Computed values

amorphous Ga-Zn oxide (Ga:Zn = 1:2), O atom (neighbours Ga at 1.84 Å (which has 4 O), Zn at 1.92 Å (4 O), Zn at 1.92 Å (4 O)), defect-free, quenched sample 6, 1 eV broadening, energy scale calibrated to ZnO's measured peak by LAK with a full core hole on r²SCAN geometries (remark: such values missed their lab check; a learned potential made the glass) => E_onset (O K-edge, σ = 0.25 Mb) 532.03 eV, centroid energy of the O K-edge absorption spectrum between 528 and 548 eV 538.57 eV, E_peak (O K-edge XAS, peak 1 of 2) 534.3 eV, energy of the 2nd of 2 maxima in the oxygen K-edge X-ray absorption spectrum 538.5 eV
near-interface Si dangling bond (three N neighbours) with an extra Cl, Si3N4 on polar-face Al0.25Ga0.75N, 1.0 Å inside the a-Si3N4 layer, measured from interface 2 with the N-face (000-1) of Al0.25Ga0.75N by r2SCAN meta-GGA (remark: one site in one model; shallow levels aren't counted; a lower structure may be missing) => equilibrium defect charge state across the full band gap of Al0.25Ga0.75N 0.00 e
reaction 3 HfI4(g) + 4 NH3(g) → Hf3N4(s) + 12 HI(g) by r²SCAN+rVV10//rev-vdW-DF2 (remark: this method missed its lab check, putting depositions too far uphill) => E_elec(products) − E_elec(reactants) 6.74 eV, free energy of reaction, ΔG_r, at 200 °C and a partial pressure of 1 bar for each gas 2.68 eV, free energy of reaction, ΔG_r, at 300 °C and a partial pressure of 1 bar for each gas 2.15 eV, free energy of reaction, ΔG_r, at 400 °C and a partial pressure of 1 bar for each gas 1.61 eV
Si2H6* → SiH3SiH2* + H* on CoSi2(111), Si-terminated, 1.8 PF3 nm⁻² precoverage, simulation cell of 1.12 nm² in the surface plane by harmonic transition-state theory on optB88-vdW//rev-vdW-DF2 (remark: the same calculation in rev-vdW-DF2 missed its lab check on clean surfaces' barriers; an adsorbed state may be short-lived; the barrier may be far too high, as the top wasn't joined to the reactant; no saddle, as the path falls straight to the products) => log10(k_rev/s⁻¹) at 300 °C, per site at unit coverages 4.2
clean (010)-oriented β-Ga2O3 slab, ligand transfer O* + NbCl5 → O-NbCl4* + Cl*, which hands Cl to a top Ga atom (originally bonded to 3 O), lateral cell area of 1.37 nm² by rev-vdW-DF2//r²SCAN+rVV10 (remark: not checked against measurements; includes a rearrangement of the surface; the surface is metastable, as it has a lower form) => ΔE_rxn (separated reactants → product) -3.85 eV
amorphous GaZnO_x (Ga/Zn = 1/1), O atom (neighbours Ga at 1.82 Å (which has 4 O), Ga at 1.93 Å (5 O), Zn at 2.01 Å (4 O); 1.91 Å from the defect) at an O vacancy (charge +2; the missing O was bonded to 2 Ga and 1 Zn; nearest metals Zn at 2.1 Å, Ga at 2.1 Å, Ga at 2.5 Å, Ga at 3.1 Å and Ga at 3.7 Å), 1 eV broadening, energies calibrated against the measured ZnO peak by r²SCAN with a full core hole (remark: such values missed their lab check; a learned potential made the glass; includes a lasting rearrangement of the glass) => E_onset (O K-edge, σ = 0.25 Mb) 532.21 eV, centroid energy of the O K-edge absorption spectrum between 528 and 548 eV 538.64 eV, E_peak (O K-edge XAS, peak 1 of 3) 534.6 eV, energy of the 2nd of 3 maxima in the oxygen K-edge X-ray absorption spectrum 539.9 eV, O K-edge XAS peak energy E_peak (3rd of 3) 542.1 eV
[Ti(C4H4O6)(H2O)4]⁺(aq), octahedral, doublet, ligand bound by 1 alcohol O and 1 carboxyl O, protonated at alcohol O and carboxyl O; ligand, in any protonation state: L-tartrate by ωB97M-V/SMD//B3LYP-D4 with no outer waters => E_HOMO -8.480 eV, E_LUMO (possibly a diffuse state) 0.408 eV, solvation energy from a continuum solvent model -507.7 kJ mol⁻¹, molecular dipole moment referenced to the center of mass 24.77 D
h-boron nitride, Si–O defect pair (Si_B–O_N), at the measured lattice, charge 0, atom: B with 2 N at 1.42 to 1.44 Å and 1 O at 1.44 Å, 1.4 Å from the defect by r²SCAN ΔSCF (remark: such values missed their lab check, which had only other elements) => B 1s core-level shift relative to the perfect crystal 1.39 eV, initial-state B 1s binding-energy shift with respect to the pristine crystal 1.33 eV, ΔE_B(B 1s) due to final-state effects (vs. the pristine host) 0.06 eV
TiTaN2 [I41/amd], Sb migration by the vacancy mechanism, an ordered alloy, on N's site, paired with a vacancy of N by r2SCAN meta-GGA => Bader charge on Sb in the most stable configuration -0.93 e, μ(Sb) in the lowest-energy state 0 Bohr magnetons, defect-induced volume change upon relaxation, lowest-energy state 19.3 Å3, shortest Sb–Ti interatomic distance in the most stable configuration 2.44 angstrom, shortest Sb–Ta interatomic distance in the most stable configuration 2.53 angstrom, shortest Sb–N interatomic distance in the most stable configuration 2.94 angstrom
amorphous indium gallium zinc oxide with an atomic ratio of In:Ga:Zn = 2:3:1, Zn atom (bonded to 4 O at 1.95 to 2.04 Å), pristine, quenched model 8 by r2SCAN meta-GGA (remark: such values missed their lab check; a learned potential made the glass) => C_Q(⁶⁷Zn) -19.8 MHz, electric field gradient asymmetry parameter 0.86
(110)-oriented germanium with hydrogen surface termination outside the reaction site, band of the antisymmetric Ge-H stretch of GeH3 bonded to Ge (2 modes per cell) at the reacting site after the step GeH4(g) → GeH3* + H* (at two bonded surface atoms (bare Ge and bare Ge)), lateral cell size 1.4 nm² by rev-vdW-DF2 (remark: not checked against measurements; the product may have lower forms) => infrared band strength per cell for out-of-plane polarisation 0.7 km/mol
GaN (gallium mononitride), F–B defect pair (F_N–B_Ga), charge +1, spin 1/2, about C1 symmetry, nucleus: F with 2 Ga at 1.95 to 1.97 Å, part of the defect, 2.59 Å from the atom with the most spin by r²SCAN on HSE06 geometries (remark: this charge is never the stable one; in a test radical the isotropic part was over 25% off the all-electron value) => ¹⁹F isotropic hyperfine interaction A_iso 1222 MHz, axial component b of the fluorine-19 hyperfine interaction (A∥ = a_iso + 2b) 95.8 MHz
C on O's site with added H near the interface of amorphous HfO2 on amorphous InGaZnO4, 3.7 Å into the amorphous InGaZnO4 from interface 2 by HSE06 hybrid DFT (remark: one site in one model; one charge is only metastable; the passivant doesn't stay bonded at the defect; includes a wider rearrangement of the stack; its depth differs with its charge; this method missed its lab check) => trap energy E_T − E_V for the +5/+4 transition, with respect to the a-InGaZnO4 valence band 5.87 eV, trap energy E_T − E_V for the +5/+3 transition, with respect to the a-InGaZnO4 valence band 3.77 eV
bare (10-10) surface of AlN, ordered monolayer of C6H6O (R-OH → RO* + H*, R = phenyl, H* on a surface anion), grafting density 2.59 molecules/nm², 2 per simulation cell by rev-vdW-DF2 (remark: not checked against measurements) => SAM formation energy per molecule vs the unfunctionalized surface and gas-phase precursor (negative if exothermic) -3.90 eV, energy change per unit area on reaction of the gas with the uncoated surface (negative if energy is released) -10.1 eV/nm²
bare Ru(0001) surface, band of the rock of CH3 bonded to N (the highest in wavenumber of 3 such; one mode per cell) at the reacting site before the step NMe2* + H* → HNMe2 (earlier: HNMe2 dissociates at a bond to H), lateral cell size 1.0 nm² by r²SCAN+rVV10 (remark: not checked against measurements) => infrared band strength per cell for out-of-plane polarisation 3.4 km/mol
BP (boron monophosphide) [F-43m], (100) surface, 18.1 Å slab, cut between atomic planes 1.13 Å apart, with P outermost on one side and B on the other, reconstructed in a cell of 3.21 × 6.41 Å, on the side cut with B outermost, for the B atom 1.78 Å below the outermost atom by r2SCAN meta-GGA (remark: may depend on the slab's thickness) => Bader effective charge Q 0.69 e, d_min(B-P) 1.972 angstrom
m-phase HfO2(001) film between TiN(111) contacts, Hf atom (bonded to 4 O at 2.02 to 2.22 Å and 1 Ti at 3.09 Å; 1.8 Å from the defect's centre; 2.5 Å into the monoclinic HfO2(001) from the electrode's outer plane) at an O vacancy (0.9 Å outside the electrode's outer plane) in a stack by LAK ΔSCF on r²SCAN geometries (remark: atoms' shifts narrowly missed their lab check; one small model of the interface; the frozen core made Hf's shifts 21% too large in test molecules) => change in the same atom's Hf 4f binding energy on introducing the defect -0.02 eV
C in place of O with additional H near the interface of amorphous SiO2 atop amorphous InGaZnO4 in model 2, d_int = 3.7 Å (in a-InGaZnO4, from interface #1) by HISS (remark: one site in one model; the glass itself may hold the carrier; the passivant doesn't stay bonded at the defect; includes a wider rearrangement of the stack; an unsure charge correction; its depth differs with its charge; the same calculation in HSE06 missed its lab check) => trap energy E_T − E_V for the +7/-1 transition, with respect to the a-InGaZnO4 valence band 3.14 eV
gaseous SiF3(NH2), name: aminotrifluorosilane by binary-encounter-Bethe (BEB) theory on G0W0 levels//ωB97X-D3(BJ) (remark: this method missed its lab check) => total electron-impact ionization cross section at the peak 8.07 Å²
8-formula-unit CaTiO3 perovskite supercell with 1 Bi substituted for Ca and 1 Sc for Ti, one quasirandom arrangement, vanishing stress tensor, sp. gr. P1 by DFT (PBEsol) (remark: not checked against measurements) => lowest optical phonon frequency at q = 0 (40-atom cell, no non-analytic correction) 66 cm^-1, maximum optical phonon frequency at Γ (40-atom cell, LO–TO splitting neglected) 782 cm^-1
initially clean Al(100) after adsorption of 3.1 S atoms per nm², reaction S(g) → S(surface), lateral cell area of 1.27 nm² by r²SCAN+rVV10 (remark: this method missed its lab check; a rebuilt layer, which a real surface needn't reach) => integral reaction energy at this coverage, averaged from zero coverage -5.12 eV
amorphous In-Ga-Zn oxide (In:Ga:Zn = 3:1:1), In atom (with a share of the trapped electrons; neighbours O at 2.09, 2.14 and 2.15 Å; nearest metal In at 2.89 Å; 2.1 Å from the defect) at an O vacancy holding one H (charge -1; as H on metal; the missing O was bonded to 4 In; nearest metals In at 2.1 Å, In at 2.1 Å, In at 2.5 Å, In at 2.6 Å and In at 2.8 Å) by LAK on r²SCAN geometries (remark: such values missed their lab check, which had only other elements; a learned potential made the glass; it may ionize in a larger cell; metals trap two of the electrons, and in HSE06 such forms are almost never as stable as charge +1; the sign means little, as η is near 1) => QCC C_Q for In-115 -322 MHz, electric field gradient asymmetry parameter 0.93
Si2Cl6 on Ni/Si-terminated NiSi(111) with 0.6 iPr-dad nm⁻² preadsorbed, 1.54 nm² cell, iPr-dad: 1,4-diisopropyl-1,4-diazabutadiene by r²SCAN+rVV10//rev-vdW-DF2 (remark: the same calculation in rev-vdW-DF2 missed its lab check on clean surfaces) => adsorbate binding energy (negative = attractive) -0.68 eV
GaAs (gallium monoarsenide), Cr-for-Ga substitution (Cr_Ga), neutral defect with 3 unpaired electrons, concentration 1 × 10²⁰ cm⁻³ by r²SCAN + T-matrix and Boltzmann transport (remark: this method missed its lab check; leaves out scattering by the defect's spin or reorientation; rough, as its electronic state depends on the k-points) => decrease in the lattice contribution to the thermal conductivity at 300 K 60 %, added lattice thermal resistivity Δ(1/κ_L) at 300 K 35 m K/kW
the reaction Al(CH3)* → Al* + CH3* on Al/Rh-terminated RhAl(110) precovered with 5.9 Al(CH3) per nm², 1.01 nm² cell by harmonic transition-state theory on rev-vdW-DF2 (remark: this method missed its lab check on clean surfaces' barriers; the barrier may be too high, as the path starts above the reactants' lowest state; the saddle has no imaginary mode on a rigid slab) => 200 °C forward rate constant, log10(k/s⁻¹) -6.5, 300 °C forward rate constant, log10(k/s⁻¹) -3.1, 400 °C forward rate constant, log10(k/s⁻¹) -0.8
Si(110) with a single hydrogen atom chemisorbed on each first-layer silicon atom, etch step Br2(g) → Br (held as an anion, near the surface but with no covalent bond to it) + Br (on a further Si and its neighbour Si), with the surface's Si-Si parted (the first reaction of Br2 near the Si-Si chain bond of (*Si)(*SiH)2SiBr), periodic slab with a lateral area of 1.25 nm² by HSE06-D3(BJ)//r²SCAN+rVV10 (remark: not checked against measurements) => energy of adsorption before reaction (negative = favourable) -0.36 eV, ΔE (separated reactants → product) 0.17 eV
gaseous BMe2(SMe), name: (methanethiolato)dimethylborane by binary-encounter-Bethe (BEB) theory on G0W0 levels//ωB97X-D3(BJ) (remark: this method missed its lab check) => total electron-impact ionization cross section at the peak 15.7 Å²
O interstitial near the amorphous Al2O3/amorphous In3GaZn2O8 interface, 2.5 Å into the amorphous In3GaZn2O8 from interface 2, bonded to 1 Ga + 2 In + 1 Zn at charge +1, bonded to 3 In + 1 Zn at charge -2 by HISS (remark: one site in one model; the defect moves or rebonds away from this site; the same calculation in HSE06 missed its lab check) => trap energy E_T − E_V for the +1/0 transition, with respect to the a-In3GaZn2O8 valence band 1.25 eV
glassy In2O3, O atom (bonded to 4 In; 3.00 Å from the defect) at an O vacancy holding two H (charge +2; as one H on metal and a hydroxyl; the missing O was bonded to 4 In; nearest metals In at 2.1 Å, In at 2.1 Å, In at 2.4 Å, In at 2.6 Å and In at 3.5 Å) by r2SCAN meta-GGA (remark: not checked against measurements; a learned potential made the glass; without the cell's charged background, about 0.2 eV higher per unit of positive charge; with the core hole its sign may differ) => O 1s XPS binding energy shift (initial-state approximation) referenced to the mean of all O sites in the defect-free film 0.81 eV, initial-state chemical shift of the O 1s XPS binding energy from the same atom's defect-free value 0.18 eV
a free-standing (001) film of 6 cation layers cut from polar orthorhombic (Pca21) Hf0.5Zr0.5O2, polar axis c, Hf and Zr in alternate planes, 1×2 cell, with 2 × (OH⁻ added on the positive face and H⁺ added on the negative face), doped with 2 Sm for Hf and 1 O vacancy per 53 Å² cell, dopants in the outermost cation layer at the polarization's positive face by LDA on r²SCAN+rVV10 geometries (remark: not checked against measurements; includes a lasting rearrangement of the host) => Sm doping energy relative to bixbyite Sm2O3 as reactant and monoclinic HfO2 as product -0.520 eV per Sm
reaction 7 Al(CH3CH(CH2)CH3)3(g) + RuF5(g) → RuAl2(s) + 5 Al(CH3CH(CH2)CH3)2F(g) + 11 CH3C(CH2)CH3(g) + 11/2 H2(g) by optB88-vdW//rev-vdW-DF2 (remark: this method missed its lab check, putting depositions too far uphill) => E_elec(products) − E_elec(reactants) -5.51 eV, free energy of reaction, ΔG_r, at 200 °C and a partial pressure of 1 bar for each gas -16.75 eV, free energy of reaction, ΔG_r, at 300 °C and a partial pressure of 1 bar for each gas -18.77 eV, free energy of reaction, ΔG_r, at 400 °C and a partial pressure of 1 bar for each gas -20.79 eV
alpha-aluminium oxide, Mo-for-Al substitution (Mo_Al), charge 0, spin 3/2, about C3 symmetry, nucleus: Al with 6 O at 1.84 to 2.02 Å, 2.7 Å from the atom with the most spin by r²SCAN on HSE06 geometries (remark: the isotropic part lacks core polarization) => isotropic component of the aluminum-27 hyperfine interaction -2.18 MHz, ²⁷Al dipolar hyperfine coupling b (A_∥ = a_iso + 2b) 0.70 MHz